Simulation summary

crystal; symmetry; theory; orbital moment μL of Mn for spins parallel to the c axis [μB]; orbital magnetic moment of manganese with spins along the a axis [μB]
MnCo6As4; P-6m2, hexagonal; r2SCAN with spin–orbit coupling; 0.012; 0.016